First-principles data

r²SCAN run on ZnHg2S3 (Cc) finished: volumetric mass density = 6.580 g/cc, average distance from each atom to its closest neighbor = 2.411 Å, cell parameter a = 7.017 Å, unit cell dimension b = 12.24 Å, cell parameter along the c axis = 6.994 Å, conventional-cell β = 109.0 deg
r²SCAN run on LiCu3 (Pm-3m), in the AuCu3 lattice (remark: doubtful) finished: ⟨v_F⟩ = 8.256 10⁵ m/s